Simulation summary

[PBEsol] zircon-type VScO4 in I41/amd, ε_biax = +3% in the (001) plane, all other strains zero: ΔE vs. the undeformed cell = 19.77 meV/atom, average in-plane stress (σxx + σyy)/2 (tensile > 0) = 8.471 GPa
[r2SCAN] TiScNa2O4 in P2/m, +0.8% equibiaxial strain in (001) (remark: doubtful): ΔE vs. the undeformed cell = 1.129 meV/atom
[r2SCAN] SnGaCuSe4 in I-4, +1% equibiaxial strain in (001): ΔE vs. the undeformed cell = 0.783 meV/atom, average in-plane stress (σxx + σyy)/2 (tensile > 0) = 0.531 GPa
[PET-MAD-S 1.6 (machine-learned potential)] Pb3Ba in R-3m, [0001] axis strained by +2.25%, remaining dimensions unchanged: ΔE vs. the undeformed cell = 2.775 meV/atom, uniaxial normal stress (compression negative) = 1.129 GPa
[PET-OMat-S (machine-learned potential)] Ag2HfS2Se in C2/m, +2% uniaxial strain along [010], other dimensions held: ΔE vs. the undeformed cell = 2.245 meV/atom, uniaxial normal stress (compression negative) = 1.484 GPa
[SevenNet-l3i5 (machine-learned potential)] CuZn7 in Fmmm, ε_biax = -4.5% in the (010) plane, all other strains zero: ΔE vs. the undeformed cell = 36.80 meV/atom, average in-plane stress (σxx + σyy)/2 (tensile > 0) = -10.09 GPa
[rigid-ion Morse (force field)] BaGe4O9 in P321, +1.6% biaxial strain in the (11-20) plane: ΔE vs. the undeformed cell = 3.348 meV/atom, average in-plane stress (σxx + σyy)/2 (tensile > 0) = 2.377 GPa
[PET-OMat-S (machine-learned potential)] Co2Nb in P63/mmc, -4.5% equibiaxial strain in (10-10): ΔE vs. the undeformed cell = 69.27 meV/atom, average in-plane stress (σxx + σyy)/2 (tensile > 0) = -20.72 GPa
[PBEsol] Al4In2PSb5 in Cm, -1.2% equibiaxial strain in (001): ΔE vs. the undeformed cell = 3.041 meV/atom, average in-plane stress (σxx + σyy)/2 (tensile > 0) = -1.392 GPa
[PET-OMat-S (machine-learned potential)] Mo6AlNb in P4/mmm, +4.5% equibiaxial strain in (001): ΔE vs. the undeformed cell = 55.99 meV/atom, average in-plane stress (σxx + σyy)/2 (tensile > 0) = 11.97 GPa
[TM] Al4GaN2P3 in I-4m2, [001] axis strained by +1%, remaining dimensions unchanged: ΔE vs. the undeformed cell = 0.652 meV/atom, uniaxial normal stress (compression negative) = 1.322 GPa
[PET-OMat-S (machine-learned potential)] SnAg3 in P63/mmc, -1.6% equibiaxial strain in (10-10): ΔE vs. the undeformed cell = 2.488 meV/atom, average in-plane stress (σxx + σyy)/2 (tensile > 0) = -1.263 GPa
[SOGGA] Ag5SbS4 in C2/m, [100] axis strained by +2%, remaining dimensions unchanged: ΔE vs. the undeformed cell = 2.930 meV/atom, uniaxial normal stress (compression negative) = 2.503 GPa
[MACE-MPA-0 (machine-learned potential)] ScGeBiTe4, sheet, +3% biaxial strain in its plane: ΔE vs. the undeformed cell = 10.48 meV/atom, average in-plane stress (tensile positive) = 2.368 N/m
[PET-MAD-S 1.6 (machine-learned potential)] NbBaS3 in Pm-3m, +1% equibiaxial strain in (001): ΔE vs. the undeformed cell = 2.188 meV/atom, average in-plane stress (σxx + σyy)/2 (tensile > 0) = 1.467 GPa
[r2SCAN] PdNiK4S4 in C2/m, -2.4% equibiaxial strain in (001): ΔE vs. the undeformed cell = 5.768 meV/atom, average in-plane stress (σxx + σyy)/2 (tensile > 0) = -1.623 GPa
[PBEsol] Zn3AuCd2 in R-3m, ε_biax = +2% in the (0001) plane, all other strains zero (remark: doubtful): ΔE vs. the undeformed cell = 6.573 meV/atom
[CHGNet 0.3.0 (machine-learned potential)] CuNi2Co7 in P3m1, uniaxially strained by -1.2% along [0001]: ΔE vs. the undeformed cell = 0.908 meV/atom, uniaxial normal stress (compression negative) = -2.207 GPa
[LDA] AlSe, 2D slab, in-plane εxx = εyy = +2%: ΔE vs. the undeformed cell = 6.743 meV/atom, average in-plane stress (tensile positive) = 1.803 N/m
[r2SCAN] Zn4CdO5 in I4/mmm, -1% equibiaxial strain in (001): ΔE vs. the undeformed cell = 1.597 meV/atom, average in-plane stress (σxx + σyy)/2 (tensile > 0) = -2.504 GPa
[PBEsol] CoFePI, 2D slab, in-plane εxx = εyy = +1% (remark: doubtful): ΔE vs. the undeformed cell = 1.728 meV/atom, average in-plane stress (tensile positive) = 0.936 N/m
[MACE-MPA-0 (machine-learned potential)] Zr2IrCo in R-3m, +0.75% shear strain between [110] and [001]: ΔE vs. the undeformed cell = 0.129 meV/atom, shear stress = 0.320 GPa
[r2SCAN] In2CaSiO6 in Cc, -3.6% equibiaxial strain in (001): ΔE vs. the undeformed cell = 20.48 meV/atom, average in-plane stress (σxx + σyy)/2 (tensile > 0) = -6.918 GPa
[BEEF-vdW] Cu2ZnSnS4 in I-42m, +1.5% uniaxial strain along [110]: ΔE vs. the undeformed cell = 1.064 meV/atom, uniaxial normal stress (compression negative) = 1.153 GPa
[r2SCAN] IrCo3Fe2Ti6 in I4mm, -3% equibiaxial strain in (110) (remark: doubtful): ΔE vs. the undeformed cell = 25.05 meV/atom, average in-plane stress (σxx + σyy)/2 (tensile > 0) = -9.856 GPa
[PET-OMat-S (machine-learned potential)] AlLa2Si in Amm2, -4.5% equibiaxial strain in (010): ΔE vs. the undeformed cell = 34.12 meV/atom, average in-plane stress (σxx + σyy)/2 (tensile > 0) = -4.593 GPa
[SevenNet-0 (machine-learned potential)] Ge2SeTe in Cm, ε_biax = +3% in the (001) plane, all other strains zero: ΔE vs. the undeformed cell = 8.101 meV/atom, average in-plane stress (σxx + σyy)/2 (tensile > 0) = 1.503 GPa
[EAM (force field)] Al5Ag4Ni in P3m1, -3% equibiaxial strain in (0001) (remark: doubtful: it relaxed to a cell whose proportions differ from the given one's by over 8%): ΔE vs. the undeformed cell = 20.00 meV/atom, average in-plane stress (σxx + σyy)/2 (tensile > 0) = -6.931 GPa
[GFN1-xTB (tight binding)] Ag2ClI in P3m1, uniaxially strained by +1.5% along [11-20]: ΔE vs. the undeformed cell = 0.532 meV/atom, uniaxial normal stress (compression negative) = 0.373 GPa
[LDA] CrFe4Rh in F-43m, +2.25% biaxial strain in the (001) plane (remark: doubtful): ΔE vs. the undeformed cell = 14.44 meV/atom, average in-plane stress (σxx + σyy)/2 (tensile > 0) = 8.925 GPa
[PBEsol] Al2MoTi3 in P-3m1, uniaxially strained by +1.5% along [0001]: ΔE vs. the undeformed cell = 2.644 meV/atom, uniaxial normal stress (compression negative) = 3.541 GPa
[PET-OMat-S (machine-learned potential)] In2AlN2As in P3m1, +2% biaxial strain in the (0001) plane, other dimensions held: ΔE vs. the undeformed cell = 7.939 meV/atom, average in-plane stress (σxx + σyy)/2 (tensile > 0) = 3.454 GPa